First-principles data

| formula | symmetry | functional | ν (Hill average) | vL (polycrystal) [km/s] | shear sound speed (polycrystalline) [km/s] | θD^el [K] |
|---|---|---|---|---|---|---|
| B2 ScRu | - | DFT (PBEsol) | 0.335 | 5.542 | 2.761 | 366.7 |
| Nb3Ru | Pm-3n | DFT (PBEsol) | 0.345 | 5.892 | 2.866 | 376.0 |
| Ti5Mo3 | Im-3m | DFT-LDA | 0.410 | 5.572 | 2.179 | 297.5 |
| magnesium hexafluorostannate | Fm-3m | DFT-LDA | 0.298 | 6.281 | 3.371 | 457.6 |
| Ag3AsSe4 | P-43m | DFT (PBEsol) | 0.415 | 3.502 | 1.337 | 153.8 |
| TaMoCuPt | Pmmm | DFT (PBEsol) | 0.343 | 4.885 | 2.390 | 326.0 |
| NaBaAs | F-43m | vdW-DF-C09 | 0.351 | 3.288 | 1.575 | 162.9 |
| Mo6Sn2O | Fm-3m | DFT (PBEsol) | 0.398 | 5.290 | 2.175 | 295.6 |
| lithium hexafluoroniobate | Fm-3m | DFT-LDA | 0.278 | 5.025 | 2.786 | 382.3 |
| LiTeF6 | Fm-3m | DFT (PBEsol) | 0.307 | 3.798 | 2.003 | 264.7 |
| YZr3N4 | Pm-3m | DFT (PBEsol) | 0.227 | 8.086 | 4.808 | 686.3 |
| lutetium niobate | F-43m | PBEsol+D3(BJ)-ATM | 0.432 | 5.309 | 1.832 | 198.7 |
| SrScIr4 | F-43m | r2SCAN meta-GGA | 0.379 | 4.342 | 1.919 | 247.2 |
| TiMoPtNi | Pmmm | DFT (PBEsol) | 0.307 | 5.610 | 2.959 | 410.7 |
| Ta3Pt | Pm-3n | HSE06 hybrid DFT | 0.295 | 4.736 | 2.555 | 329.1 |
| CoFeB2 | Amm2 | DFT (PBEsol) | 0.302 | 8.254 | 4.395 | 742.7 |